Simulation summary

single Ru_Al defect in the first atomic layer of IrAl(110) (Al/Ir termination) by RPBE on rescaled rev-vdW-DF2 geometries (remark: the same calculation in rev-vdW-DF2 missed its lab check on pure metals) -> Ru-for-Al substitution energy vs. solid ruthenium and aluminum 3.08 eV, energy of segregation from the corresponding site 4.4 Å deep to this site (negative if favorable) -0.88 eV
the aqueous cleavage of the Si-O bond of Si(C2H5)(OH)2-OSiH3 (a cluster model of a low-k film or a silane's monolayer) by HF, 3 further explicit waters, etchant at 1 mol/L, associative path by ωB97M-V/SMD//B3LYP-D4 (remark: this method missed its lab check; the change with temperature is unreliable) -> Gibbs free energy barrier at 80 °C (largest rise from the reactants or any preceding minimum) 81.5 kJ mol⁻¹, per-bond log10 TST rate (rate in s⁻¹) for 1 M etchant at T = 80 °C 0.8
SiO₂ in a low-density amorphous state, one NH3 molecule, most favorable site in one cell, center to nearest glass atom 2.4 Å before insertion, shortest contact after insertion 2.03 Å for N–Si by r²SCAN on r²SCAN+rVV10 geometries (remark: not checked against measurements; the glass is a bond-switching model) -> insertion energy (from the gas phase, negative when bound) -0.54 eV
low-density a-InGaZnO₄ (ρ = 5.53 g/cm³), O atom (of those within 4 Å) whose 1s level changes most at interstitial H (charge -1) by r²SCAN ΔSCF (remark: not checked against measurements; a learned potential made the glass; without the cell's charged background, about 0.2 eV higher per unit of positive charge; some sites include a lasting rearrangement of the glass; most sites probably have a lower form) -> avg. ΔBE(O 1s) (31 sites, vs. mean O BE of the defect-free film) -0.41 eV, O 1s binding energy minus its mean over O atoms in the defect-free film, lowest of 31 sites -1.10 eV, shift in O 1s core-electron binding energy (ΔCEBE) from the O average of the film without defects, maximum of 31 sites 0.19 eV, O 1s core-level binding energy shift relative to the O average in the defect-free film, averaged over the 3 sites bonded to 1 Ga and 2 Zn -0.39 eV, O 1s core-level binding energy shift relative to the O average in the defect-free film, averaged over the 4 sites bonded to 2 In and 1 Ga -0.49 eV, mean O 1s core-level binding-energy shift over the 4 sites bonded to 2 In, 1 Ga and 1 Zn (relative to the O mean in the defect-free film) -0.06 eV
Si dangling bond (backed by two Si and one O) near the interface of SiO2 on Si(001) (model 3), 0.7 Å into the Si from interface 2, total charge 0, reaction: Si-H → H in one of that atom's back bonds by HISS + transition-state theory with a kT/h prefactor (remark: one path at one site in one model; the same calculation in HSE06 missed its lab check) -> log10 kf (kf in s⁻¹, ZPE-corrected) at 125 °C -14.1, log10 kf (kf in s⁻¹, ZPE-corrected) at 400 °C -2.8
gaseous SnH3(CF3), name: trihydrido(trifluoromethyl)tin by CCSD(T)//ωB97X-D3(BJ) (remark: not checked against measurements) -> VIE 11.40 eV, adiabatic ionisation energy 10.04 eV, adiabatic electron affinity (EA_a) 0.22 eV, E(neutral) − E(anion) at the anion's equilibrium geometry 1.86 eV
gaseous Ni(C2Me2)(CO)2⁻, doublet, anion of: (2-butyne)dicarbonylnickel by ωB97X-D3(BJ) (remark: more diffuse functions might bind the anion more; the ion is at best metastable) -> min. Ni-C distance (centre to ligand) 1.778 Å, largest Ni–C separation between centre and ligand 1.934 Å, C–Ni–C angle 112 deg, C-Ni-C2Me2 angle 124 degrees
the reaction CH3CHCH3* → CH3CHCH2* + H* on Al-terminated γ-TiAl(110) by rev-vdW-DF2 (remark: this method missed its lab check) -> intrinsic activation energy of the surface step, from the adsorbed reactant 0.96 eV